Simulation summary

* LuCuS$_{2}$ in P3m1, hole-type charge carriers: r²SCAN + spin-orbit coupling (S²σ/τ)_max at room temperature 12 ×10¹⁰ W/(m K² s), (S²σ/τ)_max at T = 600 K 36 ×10¹⁰ W/(m K² s), (S²σ/τ)_max at T = 900 K 64 ×10¹⁰ W/(m K² s)
* Be2SnGeP4 in I-4, electrons: r²SCAN + spin-orbit coupling peak thermoelectric power factor per relaxation time at room temperature for a thermopower magnitude of 100 μV/K or more 5.9 ×10¹⁰ W/(m K² s), peak thermoelectric power factor per relaxation time at 600 K for a thermopower magnitude of 100 μV/K or more 25 ×10¹⁰ W/(m K² s)
* Ag3NbS4 in P-43m, electrons: HSE06 + spin-orbit coupling (S²σ/τ)_max at room temperature 14 ×10¹⁰ W/(m K² s), (S²σ/τ)_max at T = 600 K 25 ×10¹⁰ W/(m K² s), (S²σ/τ)_max at T = 900 K 27 ×10¹⁰ W/(m K² s)
* beta-platinum dioxide in Pnnm, hole-type charge carriers: r²SCAN + spin-orbit coupling (remark: The undoped crystal's own electrons and holes change the coefficient by 10 μV/K or more up to 10¹⁸ per cm³ at 600 K and up to 10²⁰ at 900 K, and the second set's often at heavier doping and lower temperature too. Those values, of which some even have their sign reversed, hang on the gap, and on giving electrons and holes the same relaxation time. r2SCAN usually makes a gap too narrow. HSE06 gives these bands a gap of 2.04 eV) (S²σ/τ)_max at room temperature 38 ×10¹⁰ W/(m K² s), (S²σ/τ)_max at T = 600 K 65 ×10¹⁰ W/(m K² s), (S²σ/τ)_max at T = 900 K 73 ×10¹⁰ W/(m K² s)